Calculated properties

- zirconium mononitride (Fm3̄m, no. 225), random distribution of F on the N sublattice, c = 2.9/100 per lattice site, or 6% relative to N sites only: r2SCAN on PBEsol geometries rough share of the projected density of states at the Fermi level (on Zr) 84 %, rough share of the projected density of states at the Fermi level (on N) 16 %, rough share of the projected density of states at the Fermi level (on F) 1 %
- wurtzite AlN (P63mc), Sc on Al's site next to Zr on Al's site, charge +1: DFT-r2SCAN Bader charge of N (mean over 2 atoms 3.1 Å from the defect's centre) -2.24 e, Bader charge of N (one atom 3.5 Å from the defect's centre) -2.20 e, Bader charge of Al (one atom 3.7 Å from the defect's centre) 2.40 e, Bader charge of Al (one atom 4.1 Å from the defect's centre) 2.40 e, Bader charge of N (one atom 4.2 Å from the defect's centre) -2.39 e, Bader charge of Al (mean over 2 atoms 4.4 Å from the defect's centre) 2.40 e
- O vacancy with added F near the interface of SiO₂ on the polar faces of Al₀.₂₅Ga₀.₇₅N, 1.0 Å inside a-SiO₂, from interface 1, the metal face (0001) of Al₀.₂₅Ga₀.₇₅N against SiO₂: DFT-r2SCAN (remark: one site in one model; not checked against measurements) binding energy (positive if bound) relative to a free F atom (charge +1 before and after) 7.37 eV, binding energy (positive if bound) relative to a free F atom (charge 0 before and after) 5.70 eV, binding energy (positive if bound) relative to a free F atom (Fermi level at the CBM of Al0.25Ga0.75N) 5.84 eV
- wurtzite GaN (P63mc), Nb on Ga's site, charge +1, spin 1/2, about C1 symmetry, nucleus: Ga with 4 N at 1.92 to 1.97 Å, 3.24 Å from the atom with the most spin: DFT-HSE06 (remark: the isotropic part lacks core polarization) isotropic ⁶⁹Ga hyperfine coupling a 81.5 MHz, axial ⁶⁹Ga hyperfine coupling b (A∥ = a + 2b) 3.86 MHz
- a Mo vacancy near the interface of amorphous SiO2 on monolayer MoS2, 3.1 Å into the monolayer MoS2 from interface 2, at a site bonded to 6 S: TASK (remark: one site in one model; includes a wider rearrangement of the stack; the carrier is trapped on other atoms nearby; not converged with the cell's size; the same calculation in HSE06 missed its lab check) effective correlation energy U (charge 0) 0.94 eV, effective correlation energy U (charge -1) 0.53 eV
- a regular Hf-O bond near the interface of HfO2 on In-terminated InAs(001), 3.2 Å into the amorphous HfO2 from interface 1, the upper cation-terminated (001) face of InAs against HfO2, total charge 0, reaction: among the atoms of Hf-O + H2, a step that breaks In-O, In-O, O-Hf, O-Hf, Hf-O and H-H and forms In-O, In-H, O-Hf, O-H, O-Hf, Hf-O and Hf-O: r2SCAN + transition-state theory with a kT/h prefactor (remark: one path at one site in one model; a more direct path may be much lower; not checked against measurements) log10 of the zero-point-corrected forward rate per second (at 125 °C) 3.5, log10 of the zero-point-corrected forward rate per second (at 400 °C) 7.6, log10 of the zero-point-corrected reverse rate per second (at 125 °C) 8.5, log10 of the zero-point-corrected reverse rate per second (at 400 °C) 10.5
- rutile stannic oxide (P4₂/mnm, no. 136), Co_Sn, charge 0, spin 1/2, about D2h symmetry: PBEsol on HSE06 geometries net spin on all the Co atoms 0.76 electrons, net spin on all the O atoms 0.25 electrons, net spin on all the Sn atoms -0.01 electrons
- a-InZnO (In:Zn = 5:1), In atom (neighbours O at 2.06, 2.12, 2.14, 2.16 and 2.17 Å; nearest metal In at 3.19 Å), melt-quench model no. 3, without defects: r2SCAN ΔSCF (remark: not checked against measurements; a learned potential made the glass) core-level In 3d binding-energy shift (relative to its element's mean in the defect-free film) -0.11 eV